MoRu2RhAl2 (P4mm)
functional: HSE06
density of states within about 0.2 eV of the Fermi level: 0.399 states/eV per atom

SbTe2 (C2/m), on the lattice of AsTe2
functional: LAK
density of states within about 0.2 eV of the Fermi level: 0.424 states/eV per atom